DFT (LDA) run on a bilayer of α-In2Se3-type In2S3 (fourfold side down) on α-In2Se3-type In2S3 (fourfold side up) midway between AcBbA BcCaB and AcBbA CaAbC stacking, at -4% biaxial strain, sites lettered from the bottom, anions in capitals (remark: not checked against measurements; a layer's own planes slip at some shifts, so it may keep its form only by symmetry) finished: energy referenced to the AcBbA BcCaB stacking sequence = 14.93 meV per unit cell, vertical distance between the nearest atomic planes of adjacent layers = 3.021 Å
r²SCAN+rVV10 run on bilayer of α-In2Se3-type In2Te3 (fourfold side down) on α-In2Se3-type In2Te3 (fourfold side up) midway between AcBbA BcCaB and AcBbA CaAbC stacking, sites labeled bottom to top, uppercase for anions and lowercase for cations (remark: not checked against measurements; a layer's own planes slip at some shifts, so it may keep its form only by symmetry) finished: energy referenced to the AcBbA BcCaB stacking sequence = 23.31 meV per unit cell, vertical distance between the nearest atomic planes of adjacent layers = 3.545 Å